Calculated properties

According to r2SCAN+rVV10, an N atom (in C4H12N2Sn, which has no bond to the surface; bonded to 2 C and Sn; one of 2 alike) of reacted Sn(NMe2)4 (split into C7H21N3Sn (with CH3 from the slab, with no bond to the surface) and C2H6N (on Si)) on α-cristobalite SiO2(101) slab with 4.9 Si-bound CH3 per nm² of surface (adsorbed at a surface density of 0.61 × 10¹⁴ per cm²) (remark: other products may be lower) has a shortest bond length N-C of 1.44 Å, a longest bond length N-C of 1.45 Å, a bond length N-Sn of 2.09 Å and a height above the adsorbate-free surface's top heavy atom of 3.3 Å.